DFT results

Formula  Space group  System  Theory  Remark  Result
CsFeF4  P4/nmm  -  LAK  not the ground state  maximum spin magnetic moment on a single atom 4.325 μ_B
hexagonal V5Si3  -  substitutional titanium on the vanadium site (15-fold site), 1 of 20 replaced  PBEsol+DMFT  -  largest paramagnetic-state d-shell local moment at long times 0.395 μ_B; maximum equal-time d-shell moment 1.948 μ_B
perovskite SrHfS3  Pnma  (100) surface, 10.6 Å film  r2SCAN  -  surface energy σ 0.67 J/m2
ZnIn3AsSe4  #1  neutral selenium vacancy defect (site 4 of 4), 36-site supercell  HSE06  -  average outward displacement of the defect's nearest neighbors -0.077 Å; largest displacement magnitude among host-lattice atoms 0.651 Å